First-principles data

A Ga atom (bonded to 4 O; 2.81 Å from the defect) at an O vacancy holding one H (charge -1; as H on metal; the missing O was bonded to 2 Ga and 1 Zn; nearest metals In at 2.0 Å, In at 2.1 Å, In at 2.4 Å, Ga at 2.8 Å and Ga at 3.5 Å) in InGaZnO$_4$ in the amorphous phase was studied in HSE06 on r2SCAN geometries (remark: such values missed their lab check; a learned potential made the glass; it may ionize in a larger cell; metals trap two of the electrons, and in HSE06 such forms are almost never as stable as charge +1), where its ⁷¹Ga C_Q equals 24.4 MHz.